At the LAK on r2SCAN geometries level, an O atom (bonded to 2 In, 1 Ga and 1 Zn; 2.90 Å from the defect) at an O vacancy holding two H (charge 0; as two H on metals; the missing O was bonded to 2 In and 1 Ga; nearest metals In at 2.0 Å, Ga at 2.0 Å, In at 2.9 Å, Ga at 3.6 Å and Ga at 3.9 Å) in amorphous InGaZnO4 (remark: such values missed their lab check; a learned potential made the glass; includes a lasting rearrangement of the glass) shows a quadrupole coupling C_Q of ¹⁷O of 3.12 MHz.